{"compound": "palladium", "method": "PBE+D3", "spin contribution to the Pd magnetic moment [μB]": 0.00}